First-principles data

Task: estimate the v2-sregTM result for the YbCu2Si2 (100) surface (space group I4/mmm, tetragonal) (film thickness 3.9 Å) (remark: doubtful).
Answer: electronic DOS in a window of about ±0.2 eV centered on the Fermi energy 0.589 states/eV per atom

Q: What does PBEsol give for Mn-site Pt in β-NiMn (1 out of 16)?
A: The electronic DOS in a window of about ±0.4 eV centered on the Fermi energy is 0.780 states/eV per atom, the spin polarization P close to the Fermi level is -25.66 %, the cell spin magnetic moment is 65.38 μ_B and the largest atomic spin magnetic moment is 3.473 μ_B.

Q: What does r2SCAN+SOC give for a neutral W vacancy (site 1 of 2) in Zr3W3N4 (space group C2) (30-atom cell)?
A: The electronic DOS in a window of about ±0.4 eV centered on the Fermi energy is 0.354 states/eV per atom.

Task: estimate the HSE06 result for the V2AuS4 (100) surface (space group Imm2, orthorhombic) (film thickness 4.7 Å).
Answer: electronic DOS in a window of about ±0.2 eV centered on the Fermi energy 0.252 states/eV per atom